Calculated properties

Compound & Space group & System & Theory & Nuclear quadrupole coupling constant of ¹⁷O [MHz] & Voronoi atomic spin population ρ [electrons] \\
\hline
InGaZnO4 & P2/m & Os on Ga's site, Ga and Zn ordered in rows, charge +3, spin 1, about Cs symmetry, nucleus: O with 1 Os at 1.89 Å and 3 In at 2.30 to 2.39 Å, 1.89 Å from the atom with the most spin & r2SCAN on HSE06 geometries & -3.60 & 0.179 \\
monoclinic HfO$_2$ & P2$_1$/c & Si$_{\mathrm{Hf}}$–N$_{\mathrm{O}}$ complex, charge +2, spin 1/2, on the O site with 3 Hf at a mean 2.08 Å, about C1 symmetry, nucleus: O with 3 Hf at 2.04 to 2.13 Å, 2.66 Å from the atom with the most spin & r2SCAN on HSE06 geometries & 0.90 & 0.011 \\